HSE06 at r²SCAN's lattice predicts that the H_i–C_Si center in Si (charge -1, C3v symmetry, local vibrational mode: the 3rd highest of 4, 2-fold degenerate) has a harmonic vibrational frequency (64-site supercell, single k-point) of 688 cm⁻¹.